According to r2SCAN+U, CeMoBO6 (P21/c, monoclinic) has an electron effective mass along the b axis of 3.5 mₑ, an effective mass m_n* for electrons 6° away from the c axis of 12 mₑ and a m_e* (6° from a*) of 44 mₑ.
At the r2SCAN+U level, Sn3MoF9 (Cc, monoclinic) shows an electron effective mass along the b axis of 0.64 mₑ, an effective mass m_n* for electrons 3° away from the c axis of 2.8 mₑ and a m_e* (3° from a*) of 25 mₑ.